Task: estimate the LAK on r²SCAN geometries result for an O atom (bonded to 1 In, 1 Ga and 2 Zn; 2.55 Å from the defect) at interstitial H (charge -1; as H on metal; nearest metals Zn at 1.8 Å, Zn at 2.0 Å, Ga at 2.0 Å, Ga at 2.8 Å and Zn at 3.1 Å) in amorphous InGaZnO₄ quenched at 3 K/ps (remark: such values missed their lab check; a learned potential made the glass; usually not the lowest form at this charge).
Answer: ¹⁷O quadrupolar coupling constant C_Q 1.80 MHz